Calculated properties

ωB97M-V/SMD//B3LYP-D4 with no outer waters and a literature proton hydration energy predicts that the conversion of [B(C3H3O4)(OH)2(H2O)] to [B(C3H2O4)(OH)2]⁻ in water by H⁺ dissociation coupled with H2O elimination (ligand, in any protonation state: malonate) (remark: this method missed its lab check; the method's mean absolute error on like measurements is 4.1 log units) has an acid ionization constant (pK_a) at 25 °C of -7.8 and a Δ_rG° at 25 °C of -44.6 kJ/mol.

ωB97M-V/SMD//B3LYP-D4 with no outer waters and a literature proton hydration energy gives the equilibrium [TaO(C2H4NO2)(OH)3]⁻(aq) + H2O ⇌ [TaO(C2H4NO2)(OH)4]²⁻(aq) + H⁺(aq) (ligand, in any protonation state: glycinate) (remark: this method missed its lab check; the method's mean absolute error on like measurements is 4.1 log units) an acid ionization constant (pK_a) at 25 °C of 15.2 and a Δ_rG° at 25 °C of 87.0 kJ/mol.

ωB97M-V/SMD//B3LYP-D4 with 12 explicit outer waters gives the acid dissociation [Zr(C2H3O2)2(OH)2(H2O)] ⇌ [Zr(C2H3O2)2(OH)3]⁻ + H⁺ in water (ligand, in any protonation state: acetate) (remark: this method missed its lab check; the method's mean absolute error on like measurements is 1.6 log units) an acid ionization constant (pK_a) at 25 °C of 4.7 and a Δ_rG° at 25 °C of 26.7 kJ/mol.

DLPNO-CCSD(T)/CBS//B3LYP-D4 plus ωB97M-V/SMD solvation with no outer waters and a literature proton hydration energy gives the acid dissociation C4H5O5⁻ ⇌ C4H4O5²⁻ + H⁺ in aqueous solution (ligand, in any protonation state: L-malate) (remark: the same calculation in ωB97M-V/SMD missed its lab check; the method's mean absolute error on like measurements is 3.2 log units) an acid ionization constant (pK_a) at 25 °C of 9.0.

ωB97M-V/C-PCM//B3LYP-D4 with no outer waters and a literature proton hydration energy gives [Ca(C3H3O4)(H2O)6]⁺ + H2O ⇌ [Ca(C3H2O4)(H2O)7] + H⁺ (aq) (ligand, in any protonation state: malonate) (remark: the same calculation in ωB97M-V/SMD missed its lab check) an acid ionization constant (pK_a) at 25 °C of 6.8.

LC-ωPBE-D3(BJ)/SMD//B3LYP-D4 with no outer waters and a literature proton hydration energy gives H⁺ release from aqueous [Ru(NO3)2(H2O)4]⁺ to form dissolved [Ru(NO3)2(OH)(H2O)3] (ligand, in any protonation state: nitrate) (remark: the same calculation in ωB97M-V/SMD missed its lab check; the method's mean absolute error on like measurements is 4.1 log units) an acid ionization constant (pK_a) at 25 °C of -0.4.

ωB97M-V/SMD//B3LYP-D4 with no outer waters and a literature proton hydration energy predicts that the solution-phase equilibrium [TaOF2(OH)2(H2O)]⁻ ⇄ [TaOF2(OH)3]²⁻ + H⁺ (solvent: water) (remark: this method missed its lab check; the method's mean absolute error on like measurements is 4.1 log units) has an acid ionization constant (pK_a) at 25 °C of 9.9 and a Δ_rG° at 25 °C of 56.6 kJ/mol.

ωB97M-V/C-PCM//B3LYP-D4 with no outer waters and a literature proton hydration energy gives the aqueous-phase deprotonation reaction [Sr(NH2OH)(H2O)7]²⁺ → [Sr(NH2OH)(OH)(H2O)6]⁺ + H⁺ (ligand, in any protonation state: hydroxylamine) (remark: the same calculation in ωB97M-V/SMD missed its lab check) an acid ionization constant (pK_a) at 25 °C of 11.6.

r2SCAN-D4/SMD//B3LYP-D4 with no outer waters and a literature proton hydration energy predicts that [Sr(H3SiO4)(H2O)6]⁺ + H2O ⇌ [Sr(H3SiO4)(OH)(H2O)6] + H⁺ (aq) (ligand, in any protonation state: silicate) (remark: the same calculation in ωB97M-V/SMD missed its lab check; the method's mean absolute error on like measurements is 4.0 log units) has an acid ionization constant (pK_a) at 25 °C of 14.4.

LC-ωPBE-D3(BJ)/SMD//B3LYP-D4 with no outer waters and a literature proton hydration energy gives the aqueous equilibrium [Bi(C6H5N3)(H2O)8]³⁺ ⇌ [Bi(C6H5N3)(OH)(H2O)6]²⁺ + H2O + H⁺ (ligand, in any protonation state: benzotriazole) (remark: the same calculation in ωB97M-V/SMD missed its lab check; the method's mean absolute error on like measurements is 4.1 log units) an acid ionization constant (pK_a) at 25 °C of 1.3.

ωB97M-V/C-PCM//B3LYP-D4 with no outer waters and a literature proton hydration energy predicts that the formation of [Ti(C6H6O7)(OH)(H2O)2]⁺(aq) from [Ti(C6H7O7)(OH)(H2O)3]²⁺(aq) with release of H⁺ and H2O into solution (ligand, in any protonation state: citrate) (remark: the same calculation in ωB97M-V/SMD missed its lab check) has an acid ionization constant (pK_a) at 25 °C of -14.0.

ωB97M-V/SMD//B3LYP-D4 with no outer waters and a literature proton hydration energy predicts that the solution-phase equilibrium [Sb(HO2)(OH)5]⁻ ⇄ [Sb(O2)(OH)5]²⁻ + H⁺ (solvent: water) (ligand, in any protonation state: peroxide) (remark: this method missed its lab check; the method's mean absolute error on like measurements is 4.1 log units) has an acid ionization constant (pK_a) at 25 °C of 17.9 and a Δ_rG° at 25 °C of 102.1 kJ/mol.

r2SCAN-D4/SMD//B3LYP-D4 with 12 explicit outer waters gives the aqueous equilibrium [Bi(C2H8NO)(OH)(H2O)5]³⁺ ⇌ [Bi(C2H7NO)(OH)(H2O)3]²⁺ + 2 H2O + H⁺ (ligand, in any protonation state: ethanolamine) (remark: the same calculation in ωB97M-V/SMD missed its lab check; the method's mean absolute error on like measurements is 2.6 log units) an acid ionization constant (pK_a) at 25 °C of 0.6.

r2SCAN-D4/SMD//B3LYP-D4 with 12 explicit outer waters predicts that the aqueous equilibrium [Hg(C3H3O4)(H2O)4]⁺ ⇌ [Hg(C3H3O4)(OH)(H2O)2] + H2O + H⁺ (ligand, in any protonation state: malonate) (remark: the same calculation in ωB97M-V/SMD missed its lab check; the method's mean absolute error on like measurements is 2.6 log units) has an acid ionization constant (pK_a) at 25 °C of 2.2.

LC-ωPBE-D3(BJ)/SMD//B3LYP-D4 with no outer waters and a literature proton hydration energy gives the acid dissociation [Mg(SO4)(H2O)5] ⇌ [Mg(SO4)(OH)(H2O)4]⁻ + H⁺ in water (ligand, in any protonation state: sulfate) (remark: the same calculation in ωB97M-V/SMD missed its lab check; the method's mean absolute error on like measurements is 4.1 log units) an acid ionization constant (pK_a) at 25 °C of 16.2.

LC-ωPBE-D3(BJ)/SMD//B3LYP-D4 with no outer waters and a literature proton hydration energy predicts that H⁺ release from aqueous [Cd(H3SiO4)(H2O)5]⁺ to form dissolved [Cd(H3SiO4)(OH)(H2O)4] (ligand, in any protonation state: silicate) (remark: the same calculation in ωB97M-V/SMD missed its lab check; the method's mean absolute error on like measurements is 4.1 log units) has an acid ionization constant (pK_a) at 25 °C of 13.0.

r2SCAN-D4/SMD//B3LYP-D4 with no outer waters and a literature proton hydration energy gives the acid dissociation [Sr(C2O4)(H2O)6] ⇌ [Sr(C2O4)(OH)(H2O)5]⁻ + H⁺ in water (ligand, in any protonation state: oxalate) (remark: the same calculation in ωB97M-V/SMD missed its lab check; the method's mean absolute error on like measurements is 4.0 log units) an acid ionization constant (pK_a) at 25 °C of 16.3.

r2SCAN-D4/SMD//B3LYP-D4 with no outer waters and a literature proton hydration energy predicts that the acid dissociation [B(C6H5O2)(OH)2] ⇌ [B(C6H4O2)(OH)2]⁻ + H⁺ in water (ligand, in any protonation state: catecholate) (remark: the same calculation in ωB97M-V/SMD missed its lab check; the method's mean absolute error on like measurements is 4.0 log units) has an acid ionization constant (pK_a) at 25 °C of 2.4.

PBE0-D3(BJ)/SMD//B3LYP-D4 with no outer waters and a literature proton hydration energy gives the acid dissociation [Pb(C4H4O6)(H2O)] ⇌ [Pb(C4H3O6)(H2O)]⁻ + H⁺ in water (ligand, in any protonation state: L-tartrate) (remark: the same calculation in ωB97M-V/SMD missed its lab check; the method's mean absolute error on like measurements is 4.1 log units) an acid ionization constant (pK_a) at 25 °C of 9.4.